Computed values

Formula & Space group & Theory & Remark & Highest Γ-point phonon frequency [1/cm] \\
\hline
LaNb$_3$O$_6$ & No. 182 & HSE06 hybrid DFT & without LO-TO splitting & 723 \\